{"formula": "NiNa2GeO4", "sg": "Pc, No. 7", "xc": "DFT-r2SCAN", "net magnetic moment μ [μ_B/atom]": 0.25}
{"formula": "Al7Co3Ti6", "sg": "Pmm2, No. 25", "case": "at 15 GPa", "xc": "WC", "net magnetic moment μ [μ_B/atom]": 0.00}
{"formula": "AgCo3", "sg": "Pmmm, No. 47", "case": "-1.5% biaxial strain in the (001) plane", "xc": "DFT-PBEsol", "net magnetic moment μ [μ_B/atom]": 1.24}
{"formula": "Cr2Cs4O5", "sg": "C2/c, No. 15", "xc": "DFT-r2SCAN", "net magnetic moment μ [μ_B/atom]": 0.00}